Computed values

- orthorhombic RbCrPbO4 [Pnma]: PBE+U largest single-site spin moment (m_max) 1.030 μB